DFT results

Formula  Theory  Remark  Reaction energy (each species adsorbed separately) [eV]
surface reaction CHC(O)CHCC* + O* ⟶ CCCHC(C)O* + OH* on the Rh(100) slab  rev-vdW-DF2  not checked against measurements  -0.06